Q: What does r²SCAN-D4 give for [Cd(pz)2(NbOF5)] (pz = pyrazine) with an applied strain of −2%?
A: The BE of CO2 is 47.2 kJ/mol, the BE of C2H2 is 48.5 kJ/mol and the binding energy E_bind for Xe is 30.7 kJ/mol.

Q: What does r²SCAN-D4 give for Zn(pyrazine)2TiF6 at +2% strain?
A: The BE of CO2 is 52.7 kJ/mol, the BE of C2H2 is 54.0 kJ/mol and the binding energy E_bind for Xe is 31.8 kJ/mol.